monoclinic FeF3 in C2, monoclinic / r2SCAN+U / calculated direct gap E_g^dir 0.38 eV
orthorhombic Zn3O2Te in Cmc21, orthorhombic / r2SCAN+rVV10 / calculated direct gap E_g^dir 1.58 eV